Calculated properties

Pca2_1 ZrO2 (101) slab in vacuum (8 cation layers), polar along c, each face carrying 1 H2O per 37 Å² surface cell
functional: one-shot HSE06 on r2SCAN+rVV10 orbitals and geometries
remark: not checked against measurements; it may have no barrier to the lower form; sensitive to the arrangement of H; only metastable
ionization energy shift with respect to the bare film (referenced to the bulk band edge, average of both faces): 0.29 eV